Computed values

Cu$_2$Mg (#194)
functional: r²SCAN
shear modulus: 40 GPa
Young's modulus: 106 GPa
experiment: Cu2Mg (Fd-3m): shear modulus 36 GPa (Voigt average from measured stiffnesses)

Si$_{13}$As$_9$ (#10)
functional: r²SCAN
shear modulus: 19 GPa
Young's modulus: 44 GPa

Mg$_2$CaP$_2$ (#164)
functional: r²SCAN
shear modulus: 46 GPa
Young's modulus: 110 GPa

Na$_2$TiF$_6$ (disodium hexafluorotitanate) (#146)
functional: r²SCAN
shear modulus: 16 GPa
Young's modulus: 40 GPa

SnK$_2$P$_2$ (#72)
functional: r2SCAN+rVV10
shear modulus: 9.5 GPa
Young's modulus: 25.4 GPa

CuTe (cupric telluride) (#129)
functional: r2SCAN+rVV10
shear modulus: 15 GPa
Young's modulus: 40 GPa

ScAl2B6 (P6/mmm)
functional: r²SCAN
shear modulus: 109 GPa
Young's modulus: 277 GPa

LaRu2IrB2 (Cmmm)
functional: r²SCAN
shear modulus: 119 GPa
Young's modulus: 304 GPa

Cr$_2$Co$_4$O$_9$ (#150)
functional: r²SCAN
shear modulus: 149 GPa
Young's modulus: 375 GPa

Nd$_4$O$_5$Se (#164)
functional: r2SCAN+rVV10
shear modulus: 53 GPa
Young's modulus: 140 GPa

Y$_3$LiS$_4$ (#221)
functional: r²SCAN
shear modulus: 55 GPa
Young's modulus: 136 GPa

LiNaKAs (#186)
functional: r²SCAN
shear modulus: 13 GPa
Young's modulus: 31 GPa

Zn$_{10}$Mg$_5$Ca$_3$ (#9)
functional: r²SCAN
shear modulus: 40 GPa
Young's modulus: 96 GPa

Cu2SCl (I-42d)
functional: r²SCAN
shear modulus: 10 GPa
Young's modulus: 29 GPa

GaBP$_2$ (#115)
functional: r²SCAN
shear modulus: 91 GPa
Young's modulus: 217 GPa

NiZn$_2$SeO$_6$ (#15)
functional: r2SCAN+U
shear modulus: 60 GPa
Young's modulus: 160 GPa

KCsSb (#62)
functional: r2SCAN+rVV10
shear modulus: 8 GPa
Young's modulus: 21 GPa

Cd$_3$HgSe$_4$ (#215)
functional: r2SCAN+rVV10
shear modulus: 14 GPa
Young's modulus: 38 GPa

Ni$_9$O$_{14}$ (#12)
functional: r2SCAN+U
shear modulus: 63 GPa
Young's modulus: 153 GPa

ReRu2Al3Ge2 (P4/mmm)
functional: r²SCAN
shear modulus: 136 GPa
Young's modulus: 334 GPa

Li5MgHf18N24 (Cmmm)
functional: r²SCAN
shear modulus: 179 GPa
Young's modulus: 432 GPa

TaTi$_3$Sr$_4$O$_{12}$ (#229)
functional: r²SCAN
shear modulus: 116 GPa
Young's modulus: 288 GPa

Cu$_2$CaK$_4$O$_4$ (#92)
functional: r2SCAN+U
shear modulus: 9 GPa
Young's modulus: 25 GPa

In2SeS (R3m)
functional: r2SCAN+rVV10
shear modulus: 16 GPa
Young's modulus: 41 GPa

Ta$_3$B$_2$ (#65)
functional: r²SCAN
shear modulus: 185 GPa
Young's modulus: 454 GPa

RaB$_6$ (#221)
functional: r²SCAN
shear modulus: 141 GPa
Young's modulus: 320 GPa

scrutinyite-type tin(IV) oxide
functional: r2SCAN+rVV10
shear modulus: 91 GPa
Young's modulus: 239 GPa
experiment: SnO2 (P42/mnm): Young's modulus 236 GPa (298 K); SnO2 (cassiterite (rutile structure), P42/mnm): shear modulus 101.8 GPa (298 K, isotropic average)

zinc-blende beryllium polonide
functional: r²SCAN
shear modulus: 35 GPa
Young's modulus: 85 GPa

In2PS (I41/amd)
functional: r²SCAN
shear modulus: 42 GPa
Young's modulus: 107 GPa

TaMg$_3$O$_2$N$_2$ (#123)
functional: r²SCAN
shear modulus: 163 GPa
Young's modulus: 390 GPa

AlMoP (#129)
functional: r²SCAN
shear modulus: 139 GPa
Young's modulus: 334 GPa

Mo$_3$P$_2$Te$_2$ (#160)
functional: r2SCAN+D4
shear modulus: 46 GPa
Young's modulus: 112 GPa